Formula  Symmetry  System  Method  Result
V5S8  C2/m  Rh substituting for S (site 1 of 3), 1 in 16  GGA-PBEsol  substitutional energy 2.56 eV
trigonal PdNiSn₂(10-10)  P-3m1  d_slab = 3.5 Å  GGA-PBEsol  mean density of states in a window of roughly ±0.2 eV centred on EF 0.676 states/eV per atom